Calculations on an ordered monolayer of the carboxylic acid C5H10O2 (R-COOH → RCOO* + ½ H2, R = butyl) on clean cobalt (0001) surface (surface density 3.81 molecules per nm², 1 in each cell) with rev-vdW-DF2 (remark: this kind of calculation missed its lab check; such changes were mostly too negative) yield a change in work function on coating of -1.41 eV.
Calculations on the reaction Mg* + 2 F* + 2 Hhfac(g) → Mg vacancy + Mg(hfac)2(g) + 2 HF(g) at a top Mg atom (originally bonded to 5 F) on MgF2(110) (1.58 nm² cell) with HSE06-D3(BJ)//r²SCAN+rVV10 (remark: r2SCAN+rVV10 missed its lab check on which materials etch) yield an overall reaction energy per atom removed of 4.04 eV.